First-principles data

Formula	Symmetry	System	Functional	Computed band gap [eV]
orthorhombic scandium lead tantalum oxide ScPb2TaO6	Amm2	+2% (001) biaxial strain	DFT-r2SCAN	3.33